Calculated properties

reaction PtCl2(CO)2(g) + 2 SiH3CH3(g) → PtSi(s) + SiCl2(g) + 2 CO(g) + 3 H2(g) + 2 CH3(g) by r2SCAN+rVV10//rev-vdW-DF2 (remark: this method missed its lab check, putting depositions too far uphill) → reaction energy without zero-point or thermal corrections 3.89 eV, reaction free energy at 200 °C with each gas at 1 bar 0.27 eV, reaction free energy at 300 °C with each gas at 1 bar -0.38 eV, reaction free energy at 400 °C with each gas at 1 bar -1.04 eV
the reaction acac* + HCOOH* → Hacac* + HCOO* on Ru(0001), Hacac: acetylacetone (enol), acac: acetylacetonate by optB88-vdW//rev-vdW-DF2 (remark: not checked against measurements) → reaction energy with each species adsorbed separately -0.51 eV